Calculated properties

| formula | symmetry | system | method | remark | ionization energy [eV] |
|---|---|---|---|---|---|
| Cd2OS (1 1 0) surface | Cmc21 | thickness t = 7.0 Å | AM05 | doubtful: the cells may differ in a second way, such as a distortion that only some of them made, so their differences needn't come from the stated change | 5.81 |
| NiGaO3 (0 0 1) surface | R-3 | thickness t = 8.8 Å | HSE03 | - | 6.56 |
| GaAlNP (11-20) surface | P3m1 | thickness t = 5.2 Å | HSE06+D3(BJ) | - | 5.94 |
| ScSeCl | Pmmn | sheet, 3 layers | rVV10 | - | 6.15 |
| ZrO2 (zirconium oxide) | - | (110)-oriented film, approximately 7 Å thick, with S on the outermost O sites | PBEsol | - | 4.14 |
| SrCuP (11-20) surface | P-6m2 | thickness t = 6.1 Å | r2SCAN | - | 3.53 |
| BaMg2O3 | Immm | (100) surface, 8.9 Å film | PBEsol | - | 4.23 |
| KCuO2 (potassium cuprate(III)) | Cmcm | (1 0 0)-oriented surface, thickness t = 4.5 Å | r²SCAN+D3(BJ)-ATM | - | 3.44 |